Simulation summary

| Crystal | System | Theory | Remark | Infrared intensity (per cell, field normal to the surface) [km/mol] |
|---|---|---|---|---|
| α-cristobalite SiO2(101) with 4.9 single silanols per nm² | band of the Si-O stretch of OH bonded to Si (mixed with the symmetric N-C stretch of CH3 bonded to N; the higher in wavenumber of 2 such; one mode per cell) at the reacting site before the step O-Mo(NMe2)3* → O-MoH(NMe2)2* + MeN=CH2 (earlier: Mo(NMe2)4 binds at O-H and loses NMe2 as HNMe2), 1.6 nm² cell | rev-vdW-DF2 | not checked against measurements | 77 |